{"formula": "HfNbS4", "sg": "P-3m1", "xc": "PBE+D3(BJ)", "lattice constant a [Å]": 3.470, "unit cell dimension c [Å]": 11.48}
{"formula": "Cs2AgYF6", "sg": "Fm-3m", "xc": "DFT (LDA)", "lattice constant a [Å]": 8.972}
{"formula": "GeBi2Sb2Te7", "sg": "P3m1", "xc": "rev-vdW-DF2", "lattice constant a [Å]": 4.349, "unit cell dimension c [Å]": 23.68}
{"formula": "ordered InSe0.75S0.25", "sg": "P3m1", "case": "Cl_S, site fraction 1/4", "xc": "PBE+D3(BJ)", "lattice constant a [Å]": 4.018, "unit cell dimension c [Å]": 16.67, "average distance from the dopant site to its 3 nearest neighbors [Å]": 2.751, "change in average atomic volume [%]": 0.910}
{"formula": "InGa5As3Sb3", "sg": "P3m1", "case": "Ge_Sb (site 2 of 3), site fraction 1/9", "xc": "DFT (LDA)", "lattice constant a [Å]": 4.132, "unit cell dimension c [Å]": 20.63, "average distance from the dopant site to its 4 nearest neighbors [Å]": 2.417, "change in average atomic volume [%]": -1.349}
{"formula": "ordered Ga0.5Al0.5N", "sg": "Pmc21", "case": "Si_Ga, site fraction 1/8", "xc": "DFT-PBEsol", "lattice constant a [Å]": 3.150, "b-axis length [Å]": 5.431, "unit cell dimension c [Å]": 5.107, "average distance from the dopant site to its 4 nearest neighbors [Å]": 1.786, "change in average atomic volume [%]": 0.071}
{"formula": "6H-SiC", "sg": "P63mc", "case": "Ga substituting for Si (site 3 of 3), 1 in 24", "xc": "DFT-PBEsol", "lattice constant a [Å]": 3.085, "unit cell dimension c [Å]": 15.19, "average distance from the dopant site to its 4 nearest neighbors [Å]": 1.991, "change in average atomic volume [%]": 0.741}
{"formula": "CdZnSSe", "sg": "R3m", "case": "Al substituting for Zn, 1 in 7", "xc": "DFT-PBE", "lattice constant a [Å]": 4.119, "unit cell dimension c [Å]": 20.43, "average distance from the dopant site to its 4 nearest neighbors [Å]": 2.385, "change in average atomic volume [%]": 1.549}
{"formula": "PtNiGeSi", "sg": "P21/m", "xc": "DFT-PBE", "lattice constant a [Å]": 5.377, "b-axis length [Å]": 3.576, "unit cell dimension c [Å]": 6.090, "calculated density [g/cm3]": 10.05, "mean nearest-neighbour distance [Å]": 2.386, "angle between the a and c axes of the conventional cell [degrees]": 90.05}
{"formula": "yttrium sesquioxide", "sg": "R-3c", "xc": "DFT-PBE", "lattice constant a [Å]": 5.805, "unit cell dimension c [Å]": 15.19, "calculated density [g/cm3]": 5.075, "mean nearest-neighbour distance [Å]": 2.245, "smallest interatomic separation [Å]": 2.245, "experimental value": "Y2O3 (Ia-3): density 5.01 g/cm³ (theoretical density)"}
{"formula": "Ge2SiC", "sg": "P3m1", "xc": "DFT-PBE", "lattice constant a [Å]": 3.592, "unit cell dimension c [Å]": 6.088}
{"formula": "WSTe", "sg": "Pm", "xc": "PBE+D3(BJ)", "lattice constant a [Å]": 5.894, "b-axis length [Å]": 3.309, "unit cell dimension c [Å]": 13.13, "calculated density [g/cm3]": 8.908, "mean nearest-neighbour distance [Å]": 2.538, "angle between the a and c axes of the conventional cell [degrees]": 90.29}